Calculated properties

O vacancy decorated with 2 H atoms near the amorphous SiO2/amorphous InGaZnO4 interface, 5.6 angstroms inside the SiO2 (amorphous) from interface 1 by HSE06 (remark: one site in one model) → total spin moment in charge state +2 0.00 μ_B
O vacancy near the interface of HfO2/SiO2 on Si(110), site bound to 3 Hf in a-HfO2, 1.5 Å away from interface 2, the first between SiO2 and HfO2 by HSE06 (remark: one site in one model) → total spin moment in charge state +2 0.00 μ_B, shortest Hf-Hf distance across the vacancy in charge state +2 3.45 Å
Sn replacing one S atom in isolated 1L pentagonal PdS2 by HSE06 (remark: such sites, shapes and spins missed their lab check) → total spin magnetisation (q = -1) 1 μ_B, d(Sn–S) to the nearest neighbour at q = -1 2.47 Å, Bader charge on Sn (q = -1) 0.81 e
interstitial H near the pseudomorphic Al0.25Ga0.75As/GaAs(001) interface, 5.6 Å into the Al0.25Ga0.75As from interface 1, bonded to 1 As + 1 Ga at charge +1, bonded to 1 Al at charge -1 by HSE06 (remark: one site in one model) → total spin moment in charge state -1 0.00 μ_B, d(H–Al), shortest bond of the H atom, q = -1 1.701 Å, intrinsic atomic orbital (IAO) partial charge of H in charge state -1 -0.25 e